{"compound": "decomposition step of surface-bound cyclic C(CHCH)CHCHCHCH to cyclic C(CCH)CHCHCHCH plus adsorbed H on Mo(110)", "method": "optB88-vdW//rev-vdW-DF2", "remark": "the same calculation in rev-vdW-DF2 missed its lab check", "ETS − EIS, with the adsorbed reactant as initial state [eV]": 0.64}
{"compound": "elementary step CH3C(C)C(CH3)O* + * → CH3C(C)C(CH2)O* + H* on Ru(0001)", "method": "optB88-vdW//rev-vdW-DF2", "remark": "the same calculation in rev-vdW-DF2 missed its lab check", "ETS − EIS, with the adsorbed reactant as initial state [eV]": 0.70}